We ran r²SCAN+rVV10 on a monoclinic TlSb15Br48(110) slab (space group No. 8) and found that its E_surf is 0.16 J/m².
When the (30-31) surface of SrPt3Cu2 (space group P6/mmm) is calculated with r2SCAN, the E_surf is 1.56 J/m².
We ran r2SCAN on an orthorhombic Hf3Re(001) slab (space group No. 71) and found that its E_surf is 2.40 J/m².
We ran r2SCAN on an orthorhombic TlTiWO5F(211) slab (space group No. 46) (remark: perhaps lowered by a distortion) and found that its E_surf is 0.76 J/m².
We ran r²SCAN+rVV10 on a rhombohedral Sr4CoO6(10-11) slab (space group No. 167) (non-spin-polarized) and found that its E_surf is 1.47 J/m².
We ran r2SCAN on a triclinic Mg8Hg3BeSe12(011) slab (space group No. 1) and found that its E_surf is 0.53 J/m².
We ran r2SCAN on a tetragonal Nb3P(110) slab (space group No. 86) and found that its E_surf is 1.99 J/m².
When a triclinic Sr16CrSi7O32(111) slab (space group No. 1) is calculated with r2SCAN, the E_surf is 0.93 J/m².
We ran r²SCAN+rVV10 on a monoclinic gallium(III) sulfide(010) slab (space group No. 9) and found that its E_surf is 0.59 J/m².
We ran r2SCAN on an orthorhombic CuInSeS(110) slab (space group No. 24) and found that its E_surf is 0.46 J/m².
When a tetragonal Fe5GaAl4(001) slab (space group No. 123) is calculated with r2SCAN, the E_surf is 1.92 J/m².
We ran r2SCAN on an ε-niobium nitride(10-11) slab (space group No. 194) and found that its E_surf is 1.54 J/m².